DFT results

compound; space group; case; functional; remark; computed band gap [eV]; expt.
orthorhombic barium metatitanate; Amm2; -; GW (G₀W₀@PBE); -; 3.72; BaTiO3 (perovskite, P4mm): band gap = 3.3 eV (approximate)
Pt3SeS5; -; free-standing 2D crystal, biaxial in-plane strain ε = +2.25%; HSE06@PBE; -; 2.27; -
trigonal ordered Ga0.5Al0.5N; P3m1; ordered, space group P3m1, 38% unlike pairs; HSE06@PBE; -; 3.90; -
hexagonal NbFeSe4; P-6m2; (0001)-plane biaxial strain: -2.4%; r²SCAN; -; 0.00; -
tetragonal BST 50/50; P4/mmm; -; GW (G₀W₀@PBE); -; 3.16; Ba0.5Sr0.5TiO3 (alloy, Pm-3m): optical gap = 3.96 eV (film)
orthorhombic SnSi2Ge3; Imm2; -; HSE06; -; 0.88; -
SnSSe; -; sheet, on the lattice of TiSSe; PBEsol; doubtful: the gap is so narrow that the bands may be crossed or inverted; 0.12; -
trigonal PtK2C2; P-3m1; +3% axial strain along [11-20] at fixed cross-section; HSE06@PBE; -; 1.64; -